{"compound": "Fr2TlBr3", "space_group": "C2/m", "method": "r2SCAN+rVV10", "average partial charge on francium by Bader partitioning [e]": 0.84, "average partial charge on thallium by Bader partitioning [e]": 0.68, "average partial charge on bromine by Bader partitioning [e]": -0.79}